Q: What does HSE06 on r²SCAN geometries give for interstitial Si at the Si core of the 90° Shockley partial in SiC in F-43m, No. 216 (Burgers vector 1/6⟨112⟩, line along ⟨110⟩, glide plane (111), core structure: glide set, with the double-period reconstruction, one defect per 12.3 Å of line) (remark: the same calculation in r2SCAN missed its lab check in Si; the core shifts or is rebuilt, so it depends on the defects' spacing; an electronic state is unsure)?
A: The defect–dislocation interaction energy at EF = Eg/2 above the VBM, attraction counted as positive, charge +2 at the core and +3 in bulk is 3.26 eV, the defect–dislocation binding energy for q = +2, positive for attraction is 3.89 eV and the defect–dislocation binding energy for q = 0, positive for attraction is 4.26 eV.

Task: estimate the HSE06 on r²SCAN geometries result for Au_Al at the Al core of the 30° Shockley partial dislocation in aluminum antimonide (AlSb) in F-43m, No. 216 (Burgers vector 1/6⟨112⟩, line along ⟨110⟩, glide plane (111), core structure: glide set, with its core atoms paired along the line, one defect per 17.5 Å of line) (remark: the same calculation in r2SCAN missed its lab check in Si).
Answer: binding energy to the dislocation (positive = attractive) at a Fermi level 0.28 eV above the VBM 1.48 eV and binding energy to the dislocation (positive = attractive) at a Fermi level 1.35 eV above the VBM 0.01 eV

Task: estimate the HSE06 on r²SCAN geometries result for interstitial Cu atom at the As-type core of a perfect 60-degree dislocation in gallium arsenide (GaAs) in F-43m, No. 216 (Burgers vector 1/2⟨110⟩, line along ⟨110⟩, glide plane (111), core structure: glide set, with a 5/7 ring and a single period, one defect per 16.0 Å of line) (remark: the same calculation in r2SCAN missed its lab check in Si; includes the potential of a charged line, which depends on the cell).
Answer: binding energy to the dislocation (positive = attractive) at a Fermi level 0.17 eV above the VBM 1.20 eV and binding energy to the dislocation (positive = attractive) at a Fermi level 1.08 eV above the VBM 1.20 eV

Q: What does HSE06 on r²SCAN geometries give for O on P's site at the P core of the Lomer edge dislocation in GaP in F-43m (Burgers vector 1/2⟨110⟩, line along ⟨110⟩, glide plane (001), core structure: 5/7 ring, one defect per 15.4 Å of line) (remark: the same calculation in r2SCAN missed its lab check in Si; includes the potential of a charged line, which depends on the cell; the crystal between the cell's cores is strongly sheared)?
A: The defect–dislocation interaction energy at EF = Eg/2 above the VBM, attraction counted as positive, charge -1 at the core and +1 in bulk is 1.57 eV, the defect–dislocation binding energy for q = +1, positive for attraction is 1.43 eV and the defect–dislocation binding energy for q = -1, positive for attraction is 2.19 eV.

Q: What does HSE06 on r²SCAN geometries give for Be on Ga's site at the threading edge (a-type) dislocation in GaN in P63mc (Burgers vector 1/3⟨11-20⟩, line along [0001], glide plane (1-100), core structure: 5/7 ring, one defect per 10.4 Å of line) (remark: the same calculation in r2SCAN missed its lab check in Si)?
A: The binding energy to the dislocation (positive = attractive) at a Fermi level 1.6 eV above the VBM is 2.15 eV and the binding energy to the dislocation (positive = attractive) at a Fermi level 2.8 eV above the VBM is 1.08 eV.

Task: estimate the HSE06 on r²SCAN geometries result for Zn-site vacancy at the core of an a-type threading edge dislocation in zinc oxide (ZnO) in P63mc, No. 186 (Burgers vector 1/3⟨11-20⟩, line along [0001], glide plane (1-100), core structure: 8 ring, one defect per 10.4 Å of line) (remark: the same calculation in r2SCAN missed its lab check in Si; the core shifts or is rebuilt, so it depends on the defects' spacing).
Answer: binding energy to the dislocation (positive = attractive) at a Fermi level 0.21 eV above the VBM 2.71 eV and binding energy to the dislocation (positive = attractive) at a Fermi level 2.45 eV above the VBM 2.18 eV

Task: estimate the r2SCAN result for Ge_In at the In core of the 30° Shockley partial dislocation in indium phosphide (InP) in F-43m, No. 216 (Burgers vector 1/6⟨112⟩, line along ⟨110⟩, glide plane (111), core structure: glide set, with its core atoms paired along the line, one defect per 16.7 Å of line) (remark: this method missed its lab check in Si; includes the potential of a charged line, which depends on the cell).
Answer: binding energy to the dislocation (positive = attractive) at a Fermi level 0.56 eV above the VBM 0.93 eV and binding energy to the dislocation (positive = attractive) at a Fermi level 1.01 eV above the VBM 0.93 eV

Q: What does r²SCAN on PBEsol geometries give for substitutional Co (Ag site) at the 1/2⟨110⟩ dislocation of edge character in Ag in Fm-3m, No. 225 (1/2⟨110⟩(111) slip system, dislocation line along ⟨112⟩, one defect every 9.9 Å along the dislocation) (remark: this method missed its lab check)?
A: The binding energy to the dislocation (positive = attractive) is 0.06 eV.